DFT results

## alpha-Al2O3 (R-3c), Ga on Al's site, charge -1, spin 1/2, about C3 symmetry, nucleus: Al with 6 O at 1.85 to 1.99 Å, 3.37 Å from the atom with the most spin, mean of 3 alike
DD-PBE0 on HSE06 geometries results
remark: this charge is never the stable one
aluminum-27 nuclear quadrupole coupling eQV_zz/h: -5.40 MHz
∫(ρ↑ − ρ↓) dV over the atom's Voronoi cell: 0.001 electrons

## AlN (aluminum nitride), N monovacancy complexed with a C atom occupying a N lattice site (VN–CN), charge -1, spin 1/2, about Cs symmetry, nucleus: Al with 3 N at 1.90 to 1.95 Å, with the most spin, mean of 2 alike
r²SCAN on HSE06 geometries results
aluminum-27 nuclear quadrupole coupling eQV_zz/h: 5.71 MHz
∫(ρ↑ − ρ↓) dV over the atom's Voronoi cell: 0.165 electrons